Computed values

a-SiO₂ (4.1 OH/nm²), reaction C4H12NSi* + H2O → C4H13NOSi + H* at a full inhibitor layer of bis(dimethylamino)dimethylsilane (bound by SiMe2(NMe2)2 + H* → SiC4H12N* + C2H7N; 2.1 per nm²), 1.45 nm² slab cell, gas phase at 10 Pa; transition-state theory on optB88-vdW//r2SCAN+rVV10 (remark: r2SCAN+rVV10 missed its lab check on layers' densities and losses; one patch of a glass that a learned potential made; the loss may only thin the layer; the slab has a lower form); log10 of net reaction events per site per second at 150 °C, disregarding competing reactions -11.6; log10 of net reaction events per site per second at 250 °C, disregarding competing reactions -9.4; log10 of net reaction events per site per second at 350 °C, disregarding competing reactions -7.9; log10 of net reaction events per site per second at 450 °C, disregarding competing reactions -6.8